DFT results

Formula, Case, Theory, Remark, Result
hexagonal SrPd5(10-10)/cubic SnTe(111) junction, -, r2SCAN+rVV10, -, shortest distance across 2.54 Å; interface dipole 1.19 eV
ZnF2(110) with a Zr(0001) overlayer, -, r2SCAN+rVV10 with HSE06 band edges, the interface didn't stay intact, electron barrier 0.63 eV
CaBi2/Ge(001) contact, -, DFT-r2SCAN, -, interface energy 0.09 J/m²
Cu(001) on Si3N4(0001) (β-silicon nitride structure), -, r2SCAN+rVV10, -, spacing 1.47 Å
film of tetragonal InGaAs2(100) [zincblende (110)] on cubic GaAs(110), -, DFT-HSE06, not checked against measurements, valence offset (film less substrate) 0.16 eV; conduction offset (film less substrate) -0.59 eV
Rh/Ga2AsP(110) contact, -, r2SCAN with HSE06 band edges, this method failed a lab check: a barrier's change between two contacts on one III–V crystal; this method failed a lab check: a barrier's change between two nitrides or other such compounds on Si or Ge, electron barrier 1.08 eV; hole barrier 0.73 eV
orthorhombic CoB(210)/WC-type ZrTe(10-10) junction, -, r2SCAN+rVV10, -, work of separation 1.10 J/m²; shortest distance across 2.49 Å; contact potential 0.74 eV
Ag3Sn/ZnTe(001) contact, -, DFT-r2SCAN, -, interface energy 0.59 J/m²
P_Ge at the NiGe(101)/Ge(111) interface, 1.79×10¹⁴ per cm², DFT-HSE06, an idealized interface; the same calculation in r2SCAN failed its lab check, electron barrier 0.54 eV; hole barrier 0.21 eV
orthorhombic Mg2SiO4(100)/zircon-type HfSiO4(110) junction, -, r2SCAN+rVV10, -, work of separation 0.71 J/m²; shortest distance across 1.98 Å; interface dipole -0.16 eV
Pa-3 FeS2(100) on F-43m ZnS(100), -, r2SCAN+rVV10, -, work of separation 0.91 J/m²; shortest distance across 2.38 Å; interface dipole 0.24 eV
rutile-structured TiO2(100) with a Rh(111) overlayer, -, r2SCAN+rVV10, -, spacing 1.97 Å
film of tetragonal TlInSe2(211) on rock-salt MgO(100), -, r2SCAN+rVV10 with HSE06 band edges, -, valence offset (film less substrate) 2.25 eV
"crystalline TaWN2 on top of Al2O3, with 4.5 O/nm² at the interface", -, DFT-r2SCAN, a learned potential made the glass; this method failed its lab check, effective work function 4.497 eV
MoNi3/ZnO(0001) contact, -, DFT-r2SCAN, -, interface energy 2.00 J/m²
F-43m BN(110) on Pca21 ZrO2(110), -, r2SCAN+rVV10, -, work of separation 2.49 J/m²; shortest distance across 1.53 Å; interface dipole 3.30 eV